Simulation summary

According to r2SCAN+rVV10, originally adsorbate-free Ge(100) with buckled dimer rows in p(2×2) order, with 6.3 HBr nm⁻² added by adsorption (1.28 nm² supercell) (remark: a rebuilt layer, which a real surface needn't reach; from a provisional projection) has an ICOHP_avg,before of retained Ge–Ge back bonds for surface Ge that ends up bonded to 1 added H of -4.71 eV and an avg. ICOHP (Ge–Ge back bonds, intact), after modification, surface Ge bound to 1 added H of -5.27 eV.
According to r2SCAN+rVV10, Si0.5Ge0.5(100)-(2×1), one H per dimer atom, with 0.8 H per nm² then replaced by Cl (1.23 nm² supercell) (remark: from a provisional projection; one random arrangement of the alloy) has a baseline mean ICOHP per surviving Si–Ge back bond, prior to modification, surface Si that goes on to bond 1 added Cl of -5.31 eV and a mean ICOHP of the intact Si–Ge back bonds after modification, for surface Si bonded to 1 added Cl of -5.29 eV.